The (10-10) surface of Sc3CoIn in P63/mmc (5.9 Å film) was studied in DFT (PBEsol), where its electron work function equals 3.69 eV. Within r2SCAN+SOC, the Y2Pt2In3(001) surface in C2/m (20.3 Å thick film) is found to have an electron work function of 4.07 eV. Within r2SCAN+D3(BJ)-ATM, the (101) surface of L10 VIr in P4/mmm (13.1 Å film) is found to have an electron work function of 4.54 eV. Within r2SCAN meta-GGA, a (110) film of PdAl (about 10 Å thick) is found to have an electron work function of 4.63 eV. Within r2SCAN+SOC, the EuHg3(0001) surface in P6_3/mmc (5.0 Å thick film) (remark: not the ground state) is found to have an electron work function of 3.61 eV. A (100)-oriented slab of YNi2Zn4 (with a thickness of about 10 Å, orientation given in the ordered crystal's own axes) was studied in DFT (PBEsol), where its electron work function equals 4.11 eV. Within r2SCAN meta-GGA, the TiPtAu(110) surface in I4mm (4.7 Å thick film) is found to have an electron work function of 4.60 eV. the Ta2W3(110) surface in P4/mmm (9.0 Å thick film) was studied in optB88-vdW, where its electron work function equals 4.98 eV. The (001) surface of FeAsTe in P21/c (11.2 Å film) was studied in r2SCAN meta-GGA, where its electron work function equals 4.72 eV. Within optB88-vdW, the (100) surface of RuCu5 in C2/m (11.5 Å film) is found to have an electron work function of 4.99 eV. the beta-antimony tetroxide(001) surface in C2/c (6.5 Å thick film) was studied in DFT-LDA, where its electron work function equals 5.20 eV. Within HSE06 hybrid DFT, a (100)-oriented slab of ZrAuCu (~8 Å thick, outermost Au replaced by Ti) (remark: doubtful) is found to have an electron work function of 3.59 eV. the TaRuRhGe(100) surface in I-4m2 (6.0 Å thick film) was studied in HSE12s+SOC, where its electron work function equals 4.56 eV. Within HSE06 hybrid DFT, a (001)-oriented slab of AuCuIn (roughly 14 angstroms thick, using the ordered phase's crystallographic axes, outermost indium atoms replaced by palladium) is found to have an electron work function of 5.01 eV. the Sr2Ir2CuSi3(010) surface in Amm2 (8.4 Å thick film) was studied in r2SCAN meta-GGA, where its electron work function equals 3.49 eV. the Ca5Pd4Ag(101) surface in P4/mmm (3.4 Å thick film) was studied in HSE06 hybrid DFT, where its electron work function equals 3.05 eV. the Ca2PdAu(110) surface in Fm-3m (12.5 Å thick film) was studied in DFT-LDA, where its electron work function equals 3.10 eV. Within HISS, the MgFeRhPt(110) surface in F-43m (8.6 Å thick film) (remark: doubtful: the cells may be in different spin or electronic states, so their differences needn't come from the stated change) is found to have an electron work function of 4.14 eV. the Mg3ZrPt2(110) surface in Pmc2_1 (11.2 Å thick film) was studied in r2SCAN+SOC, where its electron work function equals 3.93 eV. A (110)-oriented slab of ScPd (~9 Å thick, outermost Sc replaced by Y) was studied in mBEEF, where its electron work function equals 2.36 eV. Within v2-sregTM, the Mg3Y3Ir2Au(10-10) surface in P-62m (6.4 Å thick film) is found to have an electron work function of 3.27 eV. the silver(II,III) oxide(010) surface in P2_1/c (13.8 Å thick film) was studied in DFT (PBEsol), where its electron work function equals 6.14 eV. the IrPtNi2Al4(100) surface in I4mm (8.1 Å thick film) was studied in OFR2, where its electron work function equals 4.87 eV. the Sc2InSe(11-20) surface in P6_3/mmc (5.4 Å thick film) was studied in HSE06 hybrid DFT, where its electron work function equals 3.33 eV.